When a V_O center in Ta2O3(TeO3)2 [P21/c, no. 14] (4e (0.28, 0.07, 0.91), under optimal growth conditions for forming this defect) is calculated with r²SCAN with HSE06 band edges (remark: further charges may be stable), the defect formation energy at the valence band maximum (q = +2) is -3.97 eV, the defect formation energy at the valence band maximum (q = +1) is -0.92 eV and the defect formation energy at the valence band maximum (q = 0) is 1.54 eV.
When O vacancy (V_O) diffusion in barium niobium oxide Ba2Nb5O9 [P4/mmm, no. 123] (path: the easiest) is calculated with r²SCAN on a learned potential's paths, the migration energy ΔE_m is 1.56 eV.
We ran r²SCAN with HSE06 band edges on As vacancy in LaAs2 [Cc] (site 4a at 0.2 0.38 0.1, in the growth that favours it most) (remark: further charges may be stable) and found that its E_form (E_F at midgap) is 1.50 eV.
When the (Al_Zn + Sn_Zn) complex in wurtzite zinc oxide is calculated with PBE0, the charge-state transition level (3+/+) referenced to the VBM is 2.38 eV.
When the (001) surface plane of W3O7(PO4) [P212121, no. 19] (O-terminated, with P, O, O, O, W, O, O, WO, O, O, O, W, O, O, W, O, O, O, WO, O, O, W, O, O, O, P, O, O, P, O, O, O, W, O, O, WO, O, O and WO beneath) is calculated with r²SCAN, the outward relaxation of surface O atoms relative to the slab center is 0.04 Å.
We ran r²SCAN on the (0001) surface plane of strontium rhodium oxide SrRh2O6 [P-31m, no. 162] (terminated by a half layer of Sr, with 3 O beneath, from the bulk band edges) and found that its electron affinity is 3.40 eV.
When the (100) surface of SrCaCoF7 [Pnma] (ending in F over CaF4) is calculated with r²SCAN+U, the surface energy is 0.57 J/m².
When a dilute Al solute in DyFeC2 [Amm2] is calculated with r²SCAN (remark: it replaces Fe), the ΔH_sol at saturation is 1.30 eV and the volume change is 2.5 Å³ per solute atom.
When a V_Ge (q = 0) center in yttrium germanide Y5Ge3 [P63/mcm, no. 193] (Ge-rich regime) is calculated with r²SCAN, the formation energy E_f is 3.72 eV.
When the (10-11) surface plane of zirconium ruthenium antimonide Zr2Ru3Sb2 [R3m, no. 160] (terminated by a half layer of Sb, with Ru, Zr, Ru, Sb and Ru beneath, from the bulk band edges) is calculated with HSE, the ionization potential (IP) is 4.07 eV.
We ran r²SCAN on the (011) surface plane of holmium iron carbide Ho2FeC4 [Ibam, no. 72] (C-terminated, with HoC beneath) (remark: 4f moments left out) and found that its site-projected magnetic moment of the outermost Fe atoms is 1.99 Bohr magnetons.
We ran r²SCAN on the intermetallic MgIrPdSn(111) surface [F-43m, no. 216] (terminated by a half layer of Pd, with Sn beneath) and found that its workfunction is 4.43 eV.